Task: estimate the PBEsol+DMFT at 600 K with J = 0.2 eV and a fixed double counting result for Nb3Fe3C in Fd-3m (j: 0.2, double counting: fixed, bands: pbesol, kelvin: 600).
Answer: magnetic ions' share of the states at the poorer edge of the gap by DMFT, taken as 0 if there is no gap or a wide band sets it 0.00 %

Task: estimate the HSE result for tetragonal Tc$_2$Ti$_2$Sr$_3$BaO$_{12}$ in P4/mmm.
Answer: computed band gap 2.52 eV

Q: What does derived from diffusion Monte Carlo on cohesion (with LDA's fixed nodes) and from the RPA on formation and cohesion (on r²SCAN's orbitals) give for PO2F in P212121?
A: The shortfall of the RPA's cohesive energy is 0.32 eV per atom.

Task: estimate the r²SCAN+U result for tetragonal PdCuO$_2$ in P4$_2$/mmc.
Answer: formation energy -0.74 eV/atom

Task: estimate the UppASD on a fit to orders in HSE06 result for orthorhombic RuBi$_3$O$_7$ in C222$_1$.
Answer: Néel temperature that the spin dynamics takes 352 K, frequency of the highest magnons at 300 K 16.0 THz and width of the highest magnons' line at 300 K 3.7 THz

Task: estimate the r²SCAN+rVV10 result for KFeTe2 in I-42d.
Answer: shear modulus 6 GPa and Young's modulus 17 GPa

Q: What does r²SCAN give for the (10$\bar{1}$0) hexagonal BaNaP surface in P6$_3$/mmc?
A: The ionization energy is 2.06 eV.

Q: What does r²SCAN+U give for the (110) surface plane of miguelromeroite (Mn$_5$(HAsO$_4$)$_2$(AsO$_4$)$_2$·4H$_2$O)?
A: The surface energy is 0.57 J/m2.

Task: estimate the r²SCAN result for hexagonal MoZrN$_2$ in P6$_3$/mmc.
Answer: formation energy -1.02 eV/atom

Q: What does r²SCAN give for monoclinic MoZn$_2$SiN$_4$ in Cm?
A: The density is 6.22 g/cm³, the energy above competing phases is 86 meV/atom and the cohesive energy is 4.67 eV/atom.

Task: estimate the r²SCAN result for Sc4ZrV2Fe8 in I41/a.
Answer: largest atomic moment 2.54 μB, magnetisation 0.49 T and size of the spin polarisation at Fermi level 27 %

Q: What does LAK give for tetragonal Ba$_4$SiP$_4$ in P$\bar{4}$2$_1$c?
A: The formation energy is -0.96 eV/atom.

Task: estimate the r²SCAN result for the (10$\bar{1}$0) hexagonal VNa$_3$O$_4$ surface in P6$_3$mc.
Answer: surface energy 0.37 J/m2

Q: What does derived from r²SCAN and from the RPA on formation and cohesion (on r²SCAN's orbitals) give for monoclinic AlRh$_3$Sc in C2/m?
A: The disagreement between the RPA's formation energy and the functional's is 0.06 eV per atom.

Task: estimate the r²SCAN result for SrZr2NbN5 in Pnma.
Answer: energy above competing phases -31 meV/atom and cohesive energy 6.40 eV/atom

Q: What does r²SCAN give for rhombohedral Nb$_6$Ta$_2$Ge in R$\bar{3}$?
A: The formation energy is -0.08 eV/atom.

Q: What does r²SCAN give for tetragonal Al$_{11}$Ni$_{12}$Si in P4/mmm?
A: The shear modulus is 85 GPa and the Young's modulus is 221 GPa.

Task: estimate the r²SCAN result for tetragonal CoNb$_2$B$_2$ in P4/mbm.
Answer: volume 11.3 Å³/atom

Q: What does r²SCAN give for hexagonal W$_3$Ta$_4$Ti$_3$B$_8$C$_4$N$_2$ in P$\bar{6}$m2?
A: The density is 11.30 g/cm³, the energy above competing phases is 104 meV/atom, the cohesive energy is 7.43 eV/atom and the states at Fermi level is 0.26 per eV per atom.

Task: estimate the LDA result for cubic Ga$_6$CdGeAs$_8$ in F$\bar{4}$3m.
Answer: bulk modulus 69 GPa

Q: What does r²SCAN give for hexagonal Y$_9$C in P6$_3$/mmc?
A: The density is 4.42 g/cm³, the energy above competing phases is 7 meV/atom, the cohesive energy is 4.59 eV/atom and the states at Fermi level is 0.61 per eV per atom.

Task: estimate the r²SCAN+U+rVV10 result for tetragonal W$_2$K$_4$OCl$_{10}$ in I4/mmm.
Answer: formation energy -1.77 eV/atom

Q: What does r²SCAN give for monoclinic In$_2$Ag$_5$NaGe$_2$O$_{10}$ in C2/m?
A: The formation energy is -1.23 eV/atom.

Task: estimate the r²SCAN+rVV10 result for triclinic ZrHPO$_4$F$_2$ in P$\bar{1}$.
Answer: volume 13.0 Å³/atom